Computed values

SnP2O6 (stannous metaphosphate) (space group Pbca) | r²SCAN+rVV10 | electron mass (along b): 0.75 m_e | electron mass (along c): 0.88 m_e | electron mass (along a): 1.0 m_e
LaSrRbBr6 (space group P-31c) | r²SCAN+rVV10 | energy of formation: -2.22 eV/atom
Au4Rh2La3 (space group C2/m) | r²SCAN | mean Bader basin volume (La): 21.6 Å³ | mean Bader basin volume (Rh): 21.9 Å³ | mean Bader basin volume (Au): 25.2 Å³
Ni12Mg2P7 (space group P-3) | r²SCAN | electrons per atom (filled shells, Ni 3d): 8.8 | band centre from the Fermi level (filled shells, Ni 3d): -2.66 eV | electrons per atom (filled shells, P 3p): 4.0 | band centre from the Fermi level (filled shells, P 3p): -5.54 eV
AlPd2Ti2Sb (space group I-42d) | r²SCAN | electrons per atom (filled shells, Sb 5s): 1.6 | band centre from the valence band top (filled shells, Sb 5s): -9.96 eV | electrons per atom (filled shells, Sb 5p): 3.7 | band centre from the valence band top (filled shells, Sb 5p): -3.35 eV
AlGaCo4La2 (space group P-3m1) | r²SCAN | mean Bader basin volume (La): 25.8 Å³ | mean Bader basin volume (Co): 18.6 Å³ | mean Bader basin volume (Ga): 19.6 Å³ | mean Bader basin volume (Al): 11.8 Å³
ScY3La2Te6 (space group C2/m) | r²SCAN+rVV10 (remark: metallic, and in good metals electrons carry most of the heat) | bulk over shear modulus: 2.59 | longitudinal sound speed: 3.97 km/s | transverse sound speed: 2.00 km/s | mean sound speed: 2.25 km/s | Debye temperature: 216 K | minimum lattice thermal conductivity: 0.46 W/(m K)
Mg8Ir2Sn (space group Immm) | r²SCAN | reflectance (450 nm): 58 % | reflectance (550 nm): 54 % | reflectance (633 nm): 56 % | reflectance (650 nm): 57 %